Simulation summary

Cu5Ir (R32)
functional: OFR2
formation energy: 0.08 eV/atom

NiCo2Fe5 (R3m)
functional: r²SCAN
formation energy: -0.07 eV/atom

SnZn4Te5 (Imm2)
functional: PBEsol
formation energy: -0.28 eV/atom

AuAgC4P4 (P2/c)
functional: r²SCAN
remark: doubtful: it includes the strain energy of another functional's geometry
formation energy: 1.25 eV/atom

AgIn2Br7 (R-3m)
functional: SevenNet-0 (machine-learned potential)
formation energy: -0.60 eV/atom

CdZrF6 (P-31c)
functional: r²SCAN
formation energy: -3.44 eV/atom

TaMg2O3 (P-3m1)
functional: PBEsol
formation energy: -2.34 eV/atom

ordered Sr0.5Ca0.5RuO3 (P4/mmm)
functional: SCAN
remark: doubtful
formation energy: -1.97 eV/atom